formula; symmetry; system; functional; remark; result; observed
RbLiO; Pnma; (110) surface, 9.2 Å film; DFT-PBEsol; -; ionization potential 2.25 eV; -
Sr2Pd6Sn; C2/m; -; SG4; -; mean atomic volume 19.6 A^3/atom; -
strontium copper oxide (SrCuO2); Cmcm; iron on the copper site (Fe_Cu), 1 of 8 replaced; DFT-r2SCAN; -; "mean density of states in a window of roughly ±0.4 eV centred on E_F 0.142 states/eV per atom; degree of spin polarisation around E_F 18.25 %; net μ_spin per cell 2.934 μ_B; largest local magnetic moment (spin contribution) 2.770 μ_B"; -
Cu3Zn intermetallic; P6_3/mmc; -; BEEF-vdW; doubtful; mean density of states in a window of roughly ±0.4 eV centred on E_F 0.253 states/eV per atom; -
wolframite-type NiMoO4; P2/c; calcium on the molybdenum site (Ca_Mo), with 12.5% calcium; DFT (LDA); not the ground state; "net μ_spin per cell 12 μ_B; largest local magnetic moment (spin contribution) 1.434 μ_B"; -
Hg2PoTe; P4/mmm; tin on the polonium site (Sn_Po), 1 of 8 replaced; optB88-vdW; doubtful: it includes the strain energy of another functional's geometry; substitution energy 0.13 eV; -
titanium tantalum niobium nitride (TiTaNb2N4); P4mm; (110) slab, 10.8 Å slab; MVS; -; mean density of states in a window of roughly ±0.2 eV centred on E_F 0.358 states/eV per atom; -
Sc3Ni4P4; C2/m; neutral P vacancy (9-fold site), 33-atom cell; DFT-r2SCAN; -; mean density of states in a window of roughly ±0.4 eV centred on E_F 0.427 states/eV per atom; -
LaCeInGe2; Cmmm; -; MACE-MPA-0 (machine-learned potential); -; "transverse elastic wave velocity in the polycrystal 2.107 km s⁻¹; elastic Debye temperature θ_D 237.3 K"; -
Ca3V2O8; R-3m; -; DFT-HSE06; -; "cell length a 5.553 angstrom; lattice parameter c 18.79 angstrom; mass per unit volume 3.476 g/cm^3; avg. NN distance r_NN 1.836 angstrom; avg. distance from Ca to its 4 NNs 2.395 angstrom"; Ca3V2O8 (R3c): density = 3.177 g/cm³ (X-ray density)
cesium vanadium chloride (CsVCl6); F-43m; germanium on the vanadium site (Ge_V), 1 of 4 replaced; DFT-PBEsol; -; substitution energy 2.65 eV; -
lanthanum rhodium silicide (LaRhSi2); Cmcm; (001) slab, 4.2 Å slab; rev-vdW-DF2; -; workfunction 4.05 eV; -
Au2Ag8Zn intermetallic; -; (001) surface slab, approximately 12 Å thick, indexed in the unit cell of the ordered structure; HSEsol; -; calculated bandgap 0.00 eV; -
Laves phase RbBi2; -; lead on the bismuth site (Pb_Bi), 1 of 16 replaced; DFT-r2SCAN; doubtful: the k-mesh, or the interpolation on it, may be too coarse; change in cell volume per atom 0.372 %; -
θ-Al2Cu; -; -; DFT-HSE06; -; mean density of states in a window of roughly ±0.4 eV centred on E_F 0.292 states/eV per atom; -
Zr8C4O3; C2/m; neutral O vacancy (site 1 of 2), 30-atom cell, from the pure elements; GAM; doubtful: it includes the strain energy of another functional's geometry; formation energy E_f 3.66 eV; -